Calculated properties

| Formula | Case | Method | Remark | Quadrupole interaction constant C_Q of the ⁷¹Ga nucleus [MHz] | Electric field gradient asymmetry parameter |
|---|---|---|---|---|---|
| low-density a-InGaZnO$_4$ (ρ = 5.53 g/cm³) | Ga atom (bonded to 4 O; 2.92 Å from the defect) at an O vacancy (charge 0; the missing O was bonded to 2 In and 1 Ga; nearest metals Ga at 1.8 Å, In at 1.8 Å, In at 2.7 Å, Ga at 2.9 Å and Zn at 3.3 Å) | r²SCAN | such values missed their lab check; a learned potential made the glass | 13.0 | 0.66 |